| Formula | Space group | System | Functional | Remark | Result |
|---|---|---|---|---|---|
| LaWN₂ (lanthanum tungsten nitride) | C2/m, monoclinic | - | SOGGA | - | V/N 13.9 Å3/atom |
| Ca₂Al₂SiGeO₈F₂ | C2, monoclinic | - | DFT-HSE06 | - | harmonic mean of the directional hole effective masses 2.455 m_e; Voigt–Reuss–Hill shear modulus 74.95 GPa; E_VRH 188.3 GPa; ΔH_mix relative to CaAlSiO₄F (C2/c) and CaAlGeO₄F (C2/c) 3.668 meV per atom; ν_H 0.256; longitudinal sound speed in the polycrystalline material 7.824 km s⁻¹ |
| Sc₄SnGeO₄ | Cmmm, orthorhombic | - | DFT-r2SCAN | doubtful: the cell and its end members may not have kept one structure | ΔH_mix relative to Sc₂SnO₂ (I4/mmm) and Sc₂GeO₂ (I4/mmm) 2.869 meV per atom |
| Ti₈ZnSb₂ (titanium zinc antimonide) | C2/m, monoclinic | - | DFT-r2SCAN | - | V/N 17.6 Å3/atom |
| intermetallic AgAl₅ | P3m1, trigonal | point defect Au_Ag (site 2 of 2), 1 out of 8 | MACE-MPA-0 (machine-learned potential) | - | substitution energy E_sub -0.49 eV |
| MgZn₃S₃Te | P3m1, trigonal | - | SCAN0 | - | computed max. energy gap near E_F 2.248 eV; computed energy gap between occupied and unoccupied states 2.248 eV |
| Hf₆NO | R3̄, rhombohedral | point defect P_N, 1 out of 4 | r2SCAN+SOC | - | density of states within about 0.4 eV of the Fermi energy 0.456 states/eV per atom |
| orthorhombic bismuth metasilicate | Cmc2₁, orthorhombic | - | GW (G₀W₀@HSE06) | - | computed band gap 4.42 eV |